cubic In3AlP4 (space group #215) (-2.4% biaxial strain in the (001) plane) was studied in GGA-PBE, where its cell volume per atom equals 24.4 A^3/atom.
Within rSCAN, Ga2TeSe (space group P63mc) (remark: doubtful) is found to have an electron band mass of 0.14 m₀.
Within LDA, monoclinic CdSnO3 (space group #12) (-1% biaxial strain in the (010) plane) is found to have a theoretical E_gap of 0.52 eV. Measurements on unstrained CdSnO3 (perovskite) find a band gap of 3.0 eV.
Within GW (G0W0 from PBE), orthorhombic GeSiO4 (space group #65) (at 4 GPa) is found to have a theoretical minimum direct band gap of 5.320 eV.